crystal; symmetry; system; method; result
Ca2CoAlO6; C2/m; -; DFT-PBEsol; "D(E) averaged from about 0.2 eV below to about 0.2 eV above E_F 0.447 states/eV per atom; spin polarization near the Fermi level -96.55 %; largest single-site spin moment (m_max) 1.103 Bohr magnetons"
CoCuSb; No. 216; -; WC; "D(E) averaged from about 0.2 eV below to about 0.2 eV above E_F 0.914 states/eV per atom; Fermi velocity averaged over the Fermi surface 4.446 10⁵ m/s"
Zr2Te; No. 63; (010) biaxial strain, ε = +3%; r2SCAN+SOC; D(E) averaged from about 0.2 eV below to about 0.2 eV above E_F 0.644 states/eV per atom
HfMnC; No. 189; (0001) biaxial strain, ε = -0.8%; DFT (LDA); D(E) averaged from about 0.2 eV below to about 0.2 eV above E_F 0.558 states/eV per atom